Computed values

formula; space group; method; magnetic moment [μ_B/atom]
Ga3Ge2As2; Cm; DFT-PBEsol; 0.00
Bi₅NiSrLi₃; P4/nmm, No. 129; r2SCAN+rVV10; 0.00
ZnSiBi₂; I-42d, No. 122; r2SCAN+rVV10; 0.00
Be₇Zn₂S₈; P-4m2, No. 115; DFT-r2SCAN; 0.00
Ti₃MnMgO₈; Pmn2₁, No. 31; r2SCAN+U; 0.00
Zr₃Ni₂S₆; P31m, No. 157; r2SCAN+rVV10; 0.00
Rh2B; Pnnm; DFT-r2SCAN; 0.00
Be₈Ni₄Co; P2/m, No. 10; DFT-r2SCAN; 0.00
thallous nitrate-III; Pnma, No. 62; DFT-r2SCAN; 0.00
SnSb₂; P-3m1, No. 164; DFT-PBEsol; 0.00
dizirconium silicide; I4/mcm, No. 140; DFT-PBEsol; 0.00
MgYB₄; Cmmm, No. 65; DFT-r2SCAN; 0.00